| formula | case | theory | remark | result |
|---|---|---|---|---|
| gallium zinc oxide (amorphous, 1 Ga per 1 Zn) | O atom (of those within 4 Å) whose 1s level changes most at an O vacancy (charge +2) | r2SCAN with a full core hole | such values missed their lab check; a learned potential made the glass; most sites include a lasting rearrangement of the glass | 1σ spread in the O K-edge centroid shift across 36 sites 0.26 eV; O K-edge absorption centroid shift relative to the same atom without the defect, averaged over the 12 sites coordinated by 2 Ga and 1 Zn 0.04 eV; O K-edge absorption centroid shift relative to the same atom without the defect, averaged over the 3 sites coordinated by 2 Ga and 2 Zn -0.16 eV; ΔE_centroid(O K-edge), defect minus pristine at the same atom, mean of 5 sites bonded to 3 Ga -0.20 eV; O K-edge absorption centroid shift relative to the same atom without the defect, averaged over the 5 sites coordinated by 3 Ga and 1 Zn -0.13 eV; O K-edge absorption centroid shift relative to the same atom without the defect, averaged over the 7 sites coordinated by 1 Ga and 2 Zn 0.04 eV |
| gallium zinc oxide (amorphous, 5 Ga per 1 Zn) | O atom (of those within 4 Å) whose 1s level changes most at an O vacancy (charge +2) | r2SCAN with a full core hole | such values missed their lab check; a learned potential made the glass; some sites include a lasting rearrangement of the glass | 1σ spread in the O K-edge centroid shift across 35 sites 0.31 eV; O K-edge absorption centroid shift relative to the same atom without the defect, averaged over the 6 sites coordinated by 2 Ga and 1 Zn 0.01 eV; ΔE_centroid(O K-edge), defect minus pristine at the same atom, mean of 20 sites bonded to 3 Ga -0.17 eV; O K-edge absorption centroid shift relative to the same atom without the defect, averaged over the 5 sites coordinated by 3 Ga and 1 Zn -0.07 eV |
| amorphous In-Zn oxide (In:Zn = 2:1) | O atom (of those within 4 Å) whose 1s level changes most at an O vacancy (charge 0) | LAK with a full core hole on r2SCAN geometries | such values missed their lab check; a learned potential made the glass; some sites may ionize in a larger cell; some sites aren't minima in HSE06; some sites include a lasting rearrangement of the glass | 1σ spread in the O K-edge centroid shift across 23 sites 0.15 eV; ΔE_centroid(O K-edge), defect minus pristine at the same atom, mean of 7 sites bonded to 3 In -0.02 eV; O K-edge absorption centroid shift relative to the same atom without the defect, averaged over the 6 sites coordinated by 3 In and 1 Zn -0.12 eV; ΔE_centroid(O K-edge), defect minus pristine at the same atom, mean of 5 sites bonded to 4 In -0.14 eV |